DFT results

- isolated slab with 5 metal-atom layers built from bulk ferroelectric Pca21 Hf0.5Zr0.5O2 in the (111) orientation, polar c axis, alternating Hf and Zr planes, under -1.5% biaxial strain, clean surfaces: r2SCAN+rVV10 (remark: not checked against measurements) in-plane normal stress of the equally strained bulk along the 7.04 Å lattice vector (positive in tension) -5.99 GPa, σ22 for bulk material strained to match the film (axis 2 in-plane and perpendicular to the 7.04 Å cell edge, tension positive) -6.85 GPa, absolute value of the bulk shear stress τxy at the film's strain (x along the 7.04 Å lattice vector, z along the film normal) 0.53 GPa